Q: What does r²SCAN+rVV10 give for monoclinic TaNb2Se5 [Cm]?
A: The formation energy is -1.00 eV/atom.

Task: estimate the r²SCAN result for orthorhombic V4Fe3Si [Fmm2] (spin-unpolarized).
Answer: volume 12.2 Å³/atom